DFT results

Calculations on TmPdSn (space group Pnma) with DFT (PBE) yield an average volume per atom of 21.8 Å³ per atom.
With DFT (r2SCAN), we obtain for orthorhombic ScTi<sub>2</sub>Al<sub>7</sub> (space group Cmmm, no. 65) a calculated density of 3.37 g/cm3, an energy relative to competing phases of 10 meV atom⁻¹, a cohesive energy of 4.32 eV/atom and a density of states at the Fermi level of 0.40 per eV per atom.